Computed values

Within r²SCAN, Ir2AgO6 (P-31m) is found to have an average Bader volume per Ag atom of 16.0 Å3, an average Bader volume per Ir atom of 11.4 Å3 and an average Bader volume per O atom of 11.7 Å3. Within r²SCAN, Sr3Mg7Sn4 (C2/m) is found to have an average Bader volume per Sr atom of 21.5 Å3, an average Bader volume per Mg atom of 13.3 Å3 and an average Bader volume per Sn atom of 56.6 Å3. Within r²SCAN, Au2Pd7Y3 (R-3m) is found to have an average Bader volume per Y atom of 15.9 Å3, an average Bader volume per Pd atom of 19.2 Å3 and an average Bader volume per Au atom of 20.8 Å3. Within r2SCAN+rVV10, Ba2Bi (Pnma) is found to have an average Bader volume per Ba atom of 35.8 Å3 and an average Bader volume per Bi atom of 58.3 Å3. Within r2SCAN+U, Ba2Cu4Te4O11Cl4 (P-1) is found to have an average Bader volume per Ba atom of 23.2 Å3, an average Bader volume per Cu atom of 12.8 Å3, an average Bader volume per Te atom of 19.3 Å3, an average Bader volume per Cl atom of 28.7 Å3 and an average Bader volume per O atom of 14.0 Å3. Zn3CuFe (P2_1/m) was studied in r²SCAN, where its average Bader volume per Fe atom equals 12.5 Å3, its average Bader volume per Cu atom equals 13.1 Å3 and its average Bader volume per Zn atom equals 12.9 Å3. Aurivillius-phase SBT (Cmc2_1) was studied in r²SCAN, where its average Bader volume per Sr atom equals 15.1 Å3, its average Bader volume per Bi atom equals 19.6 Å3, its average Bader volume per Ta atom equals 9.0 Å3 and its average Bader volume per O atom equals 13.5 Å3. FeMoB (Pnma) was studied in r²SCAN, where its average Bader volume per Mo atom equals 12.7 Å3, its average Bader volume per Fe atom equals 9.7 Å3 and its average Bader volume per B atom equals 9.1 Å3.